{"formula": "RuOs₃Si₄", "sg": "Im-3m", "xc": "DFT (r2SCAN)", "phonon-limited resistivity at 300 K along the most conductive direction (r2SCAN) [uOhm cm]": 4.62, "maximum-to-minimum directional resistivity ratio from the r²SCAN functional": 1.00, "phonon-limited resistivity at 77 K from the Ziman formula (r2SCAN) [uOhm cm]": 0.71, "r2SCAN phonon-limited TCR at 300 K [% per K]": 0.375, "Drude relaxation time at 300 K (r2SCAN) [fs]": 28.2, "plasma energy ħω_p (r2SCAN) [eV]": 6.13}
{"formula": "Pt₂WO₄", "sg": "C2/c", "xc": "DFT (r2SCAN)", "phonon-limited resistivity at 300 K along the most conductive direction (r2SCAN) [uOhm cm]": 5.68, "maximum-to-minimum directional resistivity ratio from the r²SCAN functional": 163.24, "phonon-limited resistivity at 77 K from the Ziman formula (r2SCAN) [uOhm cm]": 1.63, "r2SCAN phonon-limited TCR at 300 K [% per K]": 0.358, "Drude relaxation time at 300 K (r2SCAN) [fs]": 31.9, "plasma energy ħω_p (r2SCAN) [eV]": 4.24}